{"formula": "Ga₄Al₂N₃P₃", "sg": "P3m1, no. 156", "xc": "DFT-PBEsol", "a-axis lattice constant [Å]": 3.480, "c-axis lattice parameter [Å]": 17.31}
{"formula": "Sn3H", "case": "sheet", "xc": "DFT-PBE", "a-axis lattice constant [Å]": 4.709, "thickness between the outermost atoms [Å]": 11.94}
{"formula": "MoVS₄", "sg": "P6̄m2, no. 187", "case": "phosphorus replacing sulfur (next to 3 Mo), sublattice concentration 1/16", "xc": "PBE+D3(BJ)", "a-axis lattice constant [Å]": 3.154, "c-axis lattice parameter [Å]": 11.61, "average of the 3 shortest interatomic distances from the doping site [Å]": 2.417, "ΔV_atom/V_atom [%]": -1.162}
{"formula": "YTaC2", "sg": "R-3m", "case": "Nb substituting for Ta, 1 in 7", "xc": "DFT (LDA)", "a-axis lattice constant [Å]": 3.249, "c-axis lattice parameter [Å]": 16.53, "average of the 6 shortest interatomic distances from the doping site [Å]": 2.234, "ΔV_atom/V_atom [%]": 0.078}